{"formula": "cyclo[C(C(C)(CH3))CCHC(CH3)(O)CHCH]* on Ru(10-11)", "xc": "rev-vdW-DF2", "q_ads (Bader) [e]": -1.53, "Δφ on adsorption at 1.59 nm² per adsorbate [eV]": -0.70, "top harmonic vibrational frequency of the adsorbed species [cm⁻¹]": 3031}